DFT results

Formula, System, Method, Remark, Result
"lanthanum and molybdenum co-doped tetragonal-phase Hf0.5Zr0.5O2 (P42/nmc), at 12.5% and 6.25% of cation sites, respectively", "fully relaxed, single Hf13Zr13La4Mo2O64 SQS", r²SCAN+rVV10, "the tetragonal cell is distorted, and is tetragonal only on average", ⟨Z*⟩ of La 4.29 e; ⟨Z*⟩ of Hf 5.30 e; ⟨Z*⟩ of Zr 5.40 e; ⟨Z*⟩ of Mo 6.20 e; ⟨Z*⟩ of O -2.63 e
"lanthanum and vanadium co-doped tetragonal-phase ZrO2 (P42/nmc), at 3.12% and 3.12% of cation sites, respectively", "fully relaxed, single Zr30LaVO64 SQS", r²SCAN+rVV10, -, ⟨Z*⟩ of La 4.27 e; ⟨Z*⟩ of Zr 5.46 e; ⟨Z*⟩ of V 4.76 e; ⟨Z*⟩ of O -2.70 e
tetragonal (P42/nmc) Hf0.5Zr0.5O2 with La on 6.25% of the cation sites and H on 3.12% of the anion sites, "stress-free, one quasi-random Hf15Zr15La2O62H2 cell", r²SCAN+rVV10, -, ⟨Z*⟩ of La 4.18 e; ⟨Z*⟩ of Hf 5.28 e; ⟨Z*⟩ of Zr 5.36 e; ⟨Z*⟩ of O -2.68 e; ⟨Z*⟩ of H -0.96 e
Pca2₁ Hf0.5Zr0.5O2 with La on 6.25% and Ta on 6.25% of the cation sites, "(001)-oriented film at +2% biaxial strain, single Hf14Zr14La2Ta2O64 special quasirandom structure", r²SCAN+rVV10, -, ⟨Z*⟩ of La 4.31 e; ⟨Z*⟩ of Hf 5.26 e; ⟨Z*⟩ of Zr 5.35 e; ⟨Z*⟩ of Ta 6.22 e; ⟨Z*⟩ of O -2.65 e
monoclinic (P21/c) Hf0.5Zr0.5O2 with La on 6.25% of the cation sites and Cl on 3.12% of the anion sites, "stress-free, one quasi-random Hf15Zr15La2O62Cl2 cell", r²SCAN+rVV10, -, ⟨Z*⟩ of La 4.33 e; ⟨Z*⟩ of Hf 5.18 e; ⟨Z*⟩ of Zr 5.24 e; ⟨Z*⟩ of O -2.62 e; ⟨Z*⟩ of Cl -1.22 e